Formula; Symmetry; Method; Result
Na2Au; I4/mcm; isotropic Eliashberg theory in PBEsol; superconducting temperature by isotropic Eliashberg theory 0.0 K
RbIr4Ge3; P4/mmm; r2SCAN meta-GGA; formation energy -0.19 eV/atom
KPH2; P21/m; r2SCAN+rVV10; volume 19.6 Å³/atom
SrAgHg; Imm2; PET-OMAD, Reuss's bound at 300 K (on a structure that the potential relaxed and DFT didn't); Reuss bulk modulus at 300 K by a learned potential 35 GPa